First-principles data

At the r²SCAN level, interstitial O in α-quartz SiO2 [P3221, trigonal] (most stable geometry for each charge state) (remark: the supercell may bias an open shell's anisotropy; not checked against measurements) shows a gradient of formation energy against tensile biaxial strain, (001) plane, charge -1, p-type limit (EF at VBM) of -30 meV/%, a strain derivative of the defect formation energy for uniaxial stress along [100] (tensile strain positive), charge state -1, EF at the VBM, minimum over defect orientations of -35 meV/% and an upper limit over orientations of the formation energy vs. tensile strain slope, uniaxial stress along [100], charge -1, Fermi energy at the valence band edge of 14 meV/%.
According to DD-r²SCAN, Hf-site Ag in monoclinic HfO2 [P21/c, monoclinic] (most stable geometry for each charge state) (remark: the supercell may bias an open shell's anisotropy; not checked against measurements) has a gradient of formation energy against tensile biaxial strain, (001) plane, charge -2, p-type limit (EF at VBM) of -222 meV/% and a strain coefficient of the formation energy for uniaxial stress along [100], tension positive, charge state q = -2, EF = VBM of -101 meV/%.
According to DD-r²SCAN, a defect pair of Si-site B and Si-site C in β-Si3N4 (most stable geometry for each charge state) (remark: the supercell may bias an open shell's anisotropy; not checked against measurements) has a gradient of formation energy against tensile biaxial strain, (001) plane, charge +1, p-type limit (EF at VBM) of 50 meV/%, a strain derivative of the defect formation energy for uniaxial stress along [100] (tensile strain positive), charge state +1, EF at the VBM, minimum over defect orientations of -37 meV/% and an upper limit over orientations of the formation energy vs. tensile strain slope, uniaxial stress along [100], charge +1, Fermi energy at the valence band edge of 95 meV/%.
At the HSE06 level, Ga-site Ca in β-Ga2O3 [C2/m, monoclinic] (most stable geometry for each charge state) (remark: the supercell may bias an open shell's anisotropy; not checked against measurements) shows a dE_f/dε for biaxial strain in the (001) plane, tension positive, q = 0 of -230 meV/% and a dE_f/dε (uniaxial stress ∥ [100], tensile ε > 0, q = 0) of -51 meV/%.
According to HSE06, Mg-site Co in MgO (most stable geometry for each charge state) (remark: the supercell may bias an open shell's anisotropy; not checked against measurements) has a gradient of formation energy against tensile biaxial strain, (001) plane, charge -1, p-type limit (EF at VBM) of -50 meV/% and a strain coefficient of the formation energy for uniaxial stress along [110], tension positive, charge state q = -1, EF = VBM of -24 meV/%.
According to HSE06, N on O's site next to a vacancy of Al in θ-Al2O3 [C2/m] (in its lowest form at each charge) (remark: the supercell may bias an open shell's anisotropy; not checked against measurements) has a dE_f/dε for biaxial strain in the (001) plane, tension positive, q = 0 of 98 meV/% and a dE_f/dε (uniaxial stress ∥ [100], tensile ε > 0, q = 0) of 47 meV/%.
At the HSE06 level, a Si-on-Hf antisite defect in zircon-type HfSiO4 (most stable geometry for each charge state) (remark: the supercell may bias an open shell's anisotropy; not checked against measurements) shows a gradient of formation energy against tensile biaxial strain, (001) plane, charge -1, p-type limit (EF at VBM) of -23 meV/%, a strain derivative of the defect formation energy for uniaxial stress along [100] (tensile strain positive), charge state -1, EF at the VBM, minimum over defect orientations of -36 meV/% and an upper limit over orientations of the formation energy vs. tensile strain slope, uniaxial stress along [100], charge -1, Fermi energy at the valence band edge of 14 meV/%.
According to r²SCAN, a defect pair of Zn-site Li and O-site N in InGaZnO4 [P2/m, monoclinic] (no cation disorder, lowest-energy defect geometry at each charge) (remark: the supercell may bias an open shell's anisotropy; not checked against measurements) has a gradient of formation energy against tensile biaxial strain, (001) plane, charge -1, p-type limit (EF at VBM) of -42 meV/% and a strain coefficient of the formation energy for uniaxial stress along [100], tension positive, charge state q = -1, EF = VBM of -4 meV/%.
According to DD-r²SCAN, a defect pair of Hf-site W and interstitial O in ordered Hf0.5Zr0.5O2 [Pc, monoclinic] (alloy with ordered site occupancies, energetically preferred defect structure taken separately for each charge) (remark: the supercell may bias an open shell's anisotropy; not checked against measurements) has a gradient of formation energy against tensile biaxial strain, (001) plane, charge -1, p-type limit (EF at VBM) of -43 meV/% and a strain coefficient of the formation energy for uniaxial stress along [100], tension positive, charge state q = -1, EF = VBM of -23 meV/%.
At the DD-r²SCAN level, interstitial Zr in baddeleyite (ZrO2) (most stable geometry for each charge state) (remark: the supercell may bias an open shell's anisotropy; not checked against measurements) shows a gradient of formation energy against tensile biaxial strain, (001) plane, charge +3, p-type limit (EF at VBM) of -198 meV/% and a strain coefficient of the formation energy for uniaxial stress along [100], tension positive, charge state q = +3, EF = VBM of -26 meV/%.